Calculated properties

Sn3PbSi2 (Imm2, orthorhombic) (under biaxial strain of +3.6% in the (100) plane) was studied in WC, where its calculated electronic band gap equals 0.00 eV.
Within revPBE0, half-Heusler TiPdGe (under biaxial strain of -0.75% in the (110) plane) is found to have a calculated electronic band gap of 1.61 eV.
Cd3Hg2STe4 (R3m) was studied in HSE06 hybrid DFT, where its calculated electronic band gap equals 0.60 eV.
In2Al2SbAs3 (P-4m2, tetragonal) (-1.5% [001] uniaxial strain) was studied in vdW-DF3-opt2, where its calculated electronic band gap equals 0.18 eV.